The (001) surface of Ag3Pd2Hf [P4/nmm] was studied in DFT-r2SCAN, where its surface energy equals 1.1 J/m².

Within r2SCANh, Ga2GeTe [I-42d] is found to have a calculated least direct gap of 1.18 eV, a calculated band gap with spin-orbit coupling of 1.00 eV, a density of 5.35 g/cm³ and an energy above competing phases of -23 meV/atom.

Within DFT-r2SCAN, the (101) surface of Be4ZnSiC4 [P-4m2] is found to have a surface energy of 1.0 J/m².

Within DFT-PBEsol, ZnMgO2 [P-4m2] (temperature: 300) is found to have a lattice thermal conductivity in its best direction at 300 K by the Boltzmann equation in PBEsol of 42.97 W/(m K), a mean lattice thermal conductivity with one isotope of each element at 300 K by the Boltzmann equation in PBEsol of 42.17 W/(m K), a share of the heat-carrying phonons' scattering that is by four-phonon collisions at 300 K by the Boltzmann equation in PBEsol of 6.5 %, a free path beyond which half of the heat is carried at 300 K by the Boltzmann equation in PBEsol of 85.5 nm, a lattice thermal conductivity along a at 300 K by the Boltzmann equation in PBEsol of 42.97 W/(m K) and a lattice thermal conductivity along b at 300 K by the Boltzmann equation in PBEsol of 42.97 W/(m K).